Calculated properties

bare Co(0001), surface Co atom (bonded to 9 Co, and to I of the adsorbate; 0.1 Å above the adsorbate-free surface's top heavy atom; one of 2 alike) beside intact adsorbed EtI, coverage 1.19 per nm² / PBEsol ΔSCF on r²SCAN+rVV10 geometries (remark: its lab check passed, but had no case like this; at best metastable, as a reacted form is lower; about the mean of a spin-split line) / Co 2p3/2 BE shift from the substrate signal -0.19 eV
adsorbate-free (111) surface of CoSi$_2$ with Si/Co/Si as its top three atomic layers, surface Co atom (bonded to 7 Si, and to Mo of the adsorbate; 0.7 Å below the adsorbate-free surface's top heavy atom) beside intact adsorbed MoCl5, adsorbed at a surface density of 0.91 × 10¹⁴ per cm² / r²SCAN ΔSCF on r²SCAN+rVV10 geometries (remark: its lab check passed, but had no case like this; at best metastable, as a reacted form is lower) / Co 2p3/2 BE shift from the substrate signal 0.04 eV / initial-state contribution to the substrate-referenced cobalt 2p3/2 binding-energy shift 0.09 eV / relaxation contribution to the Co 2p3/2 chemical shift with respect to the substrate peak -0.05 eV
hydroxylated monoclinic ZrO$_2$ ($\bar{1}$11) facet with 4.5 μ-OH groups per nm², Co atom (bonded to 7 C) of intact adsorbed CoCp(CO)2, adsorbed at a surface density of 0.75 × 10¹⁴ per cm² / HSE06 ΔSCF on r²SCAN+rVV10 geometries (remark: not checked against measurements; less sure for a transition metal in a compound) / Co 2p3/2 chemical shift referenced to Co bonded to 7 C in gaseous cyclopentadienylcobalt dicarbonyl -0.32 eV